- Sn$_{4}$S$_{5}$ (I4/m, No. 87): HSE06 computed band gap E$_{g}$ 0.00 eV
- WTi (Cmme, No. 67), (010) slab, t$_{film}$ = 9.1 Å: LDA computed band gap E$_{g}$ 0.00 eV
- Sc$_{2}$Se$_{3}$ (C2/c, No. 15), Y incorporated on the Sc sublattice (site 1 of 2), 1-in-12 replacement: r2SCAN a 6.815 angstrom, lattice parameter b 11.51 angstrom, c-axis length 6.674 angstrom, mean dopant–neighbour distance over the 6 closest atoms 2.809 angstrom, per-atom volume change ΔV/V$_{0}$ 1.754 %
- AgMgSr, (100)-oriented film, thickness: approx. 9 Å, indexing: ordered cell: r2SCAN electronic DOS in a window of about ±0.2 eV centered on the Fermi energy 0.541 states/eV per atom
- MnS$_{6}$F$_{2}$ (C2/m, No. 12), 2D sheet, 2-layer: rVV10 (remark: not the ground state) largest local magnetic moment (spin contribution) 4.276 Bohr magnetons
- Al$_{4}$CuNiCo$_{2}$ (Pmm2, No. 25), Pt incorporated on the Co sublattice (site 2 of 2), 1-in-8 replacement: HSE06 electronic DOS in a window of about ±0.4 eV centered on the Fermi energy 0.216 states/eV per atom
- SrSnO3 (P21/m): DD-r2SCANH computed largest energy gap near the Fermi level 5.404 eV, computed energy gap between occupied and unoccupied states 5.404 eV; vs experiment: SrSnO3 (Pnma): band gap 4.16 eV
- AgPd$_{2}$Sr$_{2}$ (P4/mbm, No. 127), (100) slab, t$_{film}$ = 14.8 Å: WC vacuum work function 1.58 eV